Task: estimate the r²SCAN result for Sr2AgAu3Zn4 [P-4m2].
Answer: avg. Bader vol. (Sr) 19.3 Å^3, avg. Bader vol. (Ag) 22.8 Å^3, avg. Bader vol. (Au) 28.6 Å^3 and avg. Bader vol. (Zn) 16.4 Å^3

Task: estimate the r²SCAN result for LaCoGa [Pnma].
Answer: avg. Bader vol. (La) 22.4 Å^3, avg. Bader vol. (Co) 17.4 Å^3 and avg. Bader vol. (Ga) 20.4 Å^3